{"formula": "Mn2 Mo1 O6", "sg": "P4₂/mnm, no. 136", "xc": "r2SCAN+U", "largest atom-resolved magnetic moment [μB]": 3.20, "magnetization [T]": 1.00, "magnitude of the spin polarisation P at the Fermi energy [%]": 100, "ferromagnetic stabilization energy relative to the lowest competing magnetic order [meV per magnetic atom]": 35}
{"formula": "Be6Al2O9", "sg": "Cm", "xc": "r2SCAN+U", "net magnetic moment μ [μ_B/atom]": 0.0}
{"formula": "Ag1 Au1 Cs2 F6", "sg": "I4/mmm, no. 139", "xc": "r2SCAN+rVV10", "volume [A^3/atom]": 18}
{"formula": "beta-yttrium fluoride", "xc": "r2SCAN0", "computed smallest valence-to-conduction band separation at the same k-point [eV]": 11.64, "volumetric mass density [g/cm^3]": 5.13, "formation energy with respect to competing phases [meV per atom]": -1101, "lab value": "density 5 g/cm³ (orthorhombic)"}